Computed values

Within a mean-field microkinetic model on RPBE//rev-vdW-DF2 (worse than guessing on published processes), thermal ALD of Mo on Mo(111) from MoF6, then Al(CH3)3 (doses: 10 Pa for 2 s then 100 Pa for 10 s, with 5 s purges) (remark: this model missed its lab check; saturation is unsure, as dense layers rebuild the surface; no growth of Mo, with solid C favoured; that may be false, as this functional puts deposition too far uphill) is found to have a net Mo growth per cycle (100 °C) of 0.00 atoms/nm², a net Mo growth per cycle (200 °C) of 0.00 atoms/nm² and a net Mo growth per cycle (400 °C) of 0.00 atoms/nm².
thermal ALD MoSi₂ grown on Si-terminated (112) tetragonal MoSi₂ with Mo(N(CH₃)₂)4 and SiH₂I₂ dosed in that order (doses: 10 Pa for 2 s then 100 Pa for 10 s, with 5 s purges) was studied in a mean-field microkinetic model on optB88-vdW//rev-vdW-DF2 (worse than guessing on published processes) (remark: this model missed its lab check; growth from the precursor alone may be false; the model has no sink for the precursor's carbon, so any that stays limits growth; unlimited, CVD-like growth from an endless supply of gas, off the film's composition, with solid Mo2C favoured), where its net Mo growth per cycle (400 °C) equals 6000 atoms/nm² and its net Si growth per cycle (400 °C) equals 2.5 atoms/nm².